Al₂MgBa₂As₄ (#2), Ag substitutional on Mg, substitution level 1/4
functional: PBEsol+D3(BJ)
remark: doubtful: it includes the strain energy of another functional's geometry
substitution energy: 1.8 eV

In₈Cd (#139)
functional: r²SCAN
V/N: 26 Å^3/atom

Al₅ZrSc₂ (#139), (100) slab, 8.2 Å thick film
functional: HSE06
density of states N(E) averaged over approximately E_F ± 0.2 eV: 0.333 states/eV per atom

TaPt2 (I4/mmm), (110) surface, 4.8 Å film
functional: HSE06
density of states N(E) averaged over approximately E_F ± 0.2 eV: 0.560 states/eV per atom